P$_{12}$Ru$_{19}$Sr$_5$ (P-62m, no. 189); r²SCAN; ΔE$_f$: -0.70 eV/atom